Rb2Tl2Se2S (space group C2/m)
functional: r2SCAN+rVV10
E_form: -0.80 eV/atom

triclinic Cr6CN (space group P-1)
functional: DFT (r2SCAN)
E_form: -0.07 eV/atom

Zr4GeC2Bi (space group P-6m2)
functional: DFT (r2SCAN)
E_form: -0.82 eV/atom

orthorhombic strontium niobium oxynitride (space group Ima2)
functional: DFT (r2SCAN)
E_form: -2.54 eV/atom

tetragonal Mg2TaPt9 (space group P4/mmm)
functional: DFT (r2SCAN)
E_form: -0.71 eV/atom

hexagonal BaAg5 (space group P6/mmm)
functional: DFT (r2SCAN)
E_form: -0.16 eV/atom

monoclinic Cu2InSeS2 (space group Cc)
functional: DFT (r2SCAN)
E_form: -0.50 eV/atom

monoclinic CaH2P4O12 (space group P21/c)
functional: DFT (r2SCAN)
E_form: -2.29 eV/atom

triclinic NiPdTe2 (space group P-1)
functional: DFT (r2SCAN)
E_form: -0.19 eV/atom

triclinic RbCuHF6 (space group P1)
functional: DFT (r2SCAN)
E_form: -1.81 eV/atom

orthorhombic CaMnSiO4 (space group Cmcm)
functional: r2SCAN+U
E_form: -2.94 eV/atom

trigonal RbBiHgF6 (space group P312)
functional: DFT (r2SCAN)
E_form: -2.31 eV/atom

monoclinic RbH2Cl3 (space group C2/c)
functional: DFT (r2SCAN)
E_form: -1.17 eV/atom

triclinic Ni8Pd2Cu (space group P-1)
functional: DFT (r2SCAN)
E_form: 0.04 eV/atom

cubic Ho4RhIn (space group F-43m)
functional: DFT (r2SCAN)
E_form: -0.65 eV/atom

monoclinic ordered Ba1.5Sr0.5Ag (space group C2/m)
functional: DFT (r2SCAN)
E_form: -0.17 eV/atom

CuTaS2 (space group P63/mmc)
functional: DFT (r2SCAN)
E_form: -0.86 eV/atom

triclinic yttrium selenite (space group P-1)
functional: DFT (r2SCAN)
E_form: -2.04 eV/atom
experiment: Y2(SeO3)3 (phase not stated): formation enthalpy -2900 kJ/mol (single crystal, 298.15 K, recalculated from dissolution enthalpy in HCl, solution calorimetry)

Na2NiSe2 (space group Cmc21)
functional: DFT (r2SCAN)
E_form: -0.88 eV/atom

GeSi15 (space group P1)
functional: DFT (r2SCAN)
E_form: 0.00 eV/atom

triclinic Re2TeSe2S (space group P-1)
functional: r2SCAN+rVV10
E_form: -0.43 eV/atom

cubic Rh2ZnGa (space group Fm-3m)
functional: DFT (r2SCAN)
E_form: -0.68 eV/atom

orthorhombic Sr2AcTaN4 (space group Pmn21)
functional: DFT (r2SCAN)
E_form: -1.34 eV/atom

rhombohedral Zr3Ni8Al (space group R3m)
functional: DFT (r2SCAN)
E_form: -0.45 eV/atom